BaCuH3 (barium copper hydride) [#221] was studied in r²SCAN+rVV10, where its net magnetic moment μ equals 0.00 Bohr magnetons per atom.
Within HSE06+D3, BaSbI [#11] is found to have a net magnetic moment μ of 0.00 Bohr magnetons per atom.
Within r2SCAN, BaThTe2 [P63/mmc] is found to have a net magnetic moment μ of 0.00 Bohr magnetons per atom.
Within r2SCAN, PbSb2S4 [#166] is found to have a net magnetic moment μ of 0.00 Bohr magnetons per atom.
TiVH2 (titanium vanadium hydride) [#10] was studied in r2SCAN, where its net magnetic moment μ equals 0.00 Bohr magnetons per atom.
CaSnSe2 (calcium tin selenide) [#141] was studied in r²SCAN+rVV10, where its net magnetic moment μ equals 0.00 Bohr magnetons per atom.
Within r2SCAN, intermetallic Mg6CuPb2 [#189] is found to have a net magnetic moment μ of 0.00 Bohr magnetons per atom.
Within r2SCAN, VMoO5(OH) [#1] is found to have a net magnetic moment μ of 0.00 Bohr magnetons per atom.
Within r2SCAN, CaZnOSe [P63mc] is found to have a net magnetic moment μ of 0.00 Bohr magnetons per atom.
Within r2SCAN, La2ThIr3C3 (lanthanum thorium iridium carbide) [#47] is found to have a net magnetic moment μ of 0.00 Bohr magnetons per atom.
Within r²SCAN+rVV10, ScNiC (scandium nickel carbide) [#131] is found to have a net magnetic moment μ of 0.00 Bohr magnetons per atom.
Ca3AsBr3 [Pm-3m] was studied in HSE06+D3, where its net magnetic moment μ equals 0.00 Bohr magnetons per atom.
Within r²SCAN+rVV10, NaAlS2 (sodium aluminum sulfide) [#140] is found to have a net magnetic moment μ of 0.00 Bohr magnetons per atom.
K2AuScI6 (potassium gold scandium iodide) [#123] was studied in r²SCAN+rVV10, where its net magnetic moment μ equals 0.00 Bohr magnetons per atom.
Na2YbCdSb2 [Pmc21] was studied in r²SCAN+rVV10, where its net magnetic moment μ equals 0.00 Bohr magnetons per atom.
LiSi7S [P-3m1] was studied in r²SCAN+rVV10, where its net magnetic moment μ equals 0.00 Bohr magnetons per atom.